HSE06 run on intermetallic Cs3AuSn4 [Pmmn] finished: calculated band gap = 1.07 eV
HSE06 run on Cu2MgSiTe3S [Cm] finished: magnetic moment = 0.00 μ_B/atom
r2SCAN run on copper niobate (CuNb2O6) [P4_2/mnm] finished: mass per unit volume = 5.60 g/cm^3, formation energy ΔEcp relative to the most competing phases = 50 meV atom⁻¹, cohesive energy per atom = 6.12 eV per atom [experimental value: CuNb2O6 (phase not stated): density 5.6 g/cm³]
r2SCAN run on MgIn2Ge2 (magnesium indium germanide) [P-3m1] finished: heat of formation = 0.01 eV per atom
r²SCAN+U run on PbCuAsO4 [P-1] finished: heat of formation = -1.33 eV per atom
r2SCAN run on (10-10) intermetallic Mn3Ir surface [P6_3/mmc] finished: electron work function = 4.27 eV
PBEsol+DMFT at 600 K with a fixed double counting run on Sm3Co2Ge4 (samarium cobalt germanide) [C2/m] (remark: 4f levels left out) finished: DMFT magnetic-ion character of the band-edge states (lesser of the two edge values, 0 if there is no gap or a broad band defines it) = 0.00 %
r²SCAN+U+rVV10 run on Ba8Y4CuMo3O24 [I4/m] finished: volume = 14.7 Å3/atom
r2SCAN run on La3FeInS7 (lanthanum iron indium sulfide) [P6_3] (remark: the magnetic order is undecided) finished: maximum on-site magnetic moment = 3.39 Bohr magnetons, net magnetization = 0.00 T
r2SCAN run on NaBeP (sodium beryllium phosphide) [P6_3/mmc] finished: K0 = 55 GPa
r2SCAN run on intermetallic Li2CuAl [F-43m] finished: K0 = 58 GPa
r²SCAN+rVV10 run on (114) ordered Hg0.75Cd0.25S surface [I-42m] finished: surface energy γ = 0.41 J/m²
ab initio molecular dynamics (r²SCAN, at a learned potential's melting point) run on intermetallic CaTi3Bi4 [Fmmm] finished: solid-phase volume Vs at the calculated Tm (AIMD) = 26.02 Å3/atom
r2SCAN run on (111) epsilon-Fe5Al8 surface finished: surface energy γ = 1.77 J/m²
r2SCAN run on KGdS2 (potassium gadolinium sulfide) [R-3m] (remark: the magnetic order is undecided) finished: maximum on-site magnetic moment = 6.97 Bohr magnetons, net magnetization = 0.00 T, FM stabilisation energy against the most favourable competing order = -2 meV per magnetic atom
r2SCAN run on Li4RuH5 (lithium ruthenium hydride) [I4/m], (101) surface finished: VBM depth below vacuum = 2.96 eV
r²SCAN+rVV10 run on ZnPtTeO6 [P-31c] finished: magnetic moment = 0.00 μ_B/atom
r²SCAN+U run on Mn2FeTaO6 (manganese iron tantalum oxide) [R3] finished: shear modulus G = 76 GPa, Young's modulus E = 200 GPa
r²SCAN+rVV10 run on bis(pentafluorophenyl) telluride (C12TeF10) [P2_1] finished: shear modulus G = 5 GPa, Young's modulus E = 13 GPa
r2SCAN run on La2TiN3 (lanthanum titanium nitride) [C2/c], (11-1) surface finished: electron work function = 2.55 eV
r2SCAN run on C15b Laves phase CaMgNi4 finished: maximum on-site magnetic moment = 0.39 Bohr magnetons, net magnetization = 0.19 T, modulus of the electron spin polarization P(EF) = 46 %, FM stabilisation energy against the most favourable competing order = 9 meV per magnetic atom
r2SCAN run on (01-11) hexagonal yttrium oxysulphide surface finished: surface energy γ = 0.81 J/m²
PBEsol run on C14 TiZn2 [P63/mmc], (20-23) surface finished: surface energy γ = 1.92 J/m²
PBEsol+DMFT at 600 K run on Ag2MnF6 (silver manganese fluoride) [P-3] finished: DMFT magnetic-ion character of the band-edge states (lesser of the two edge values, 0 if there is no gap or a broad band defines it) = 0.00 %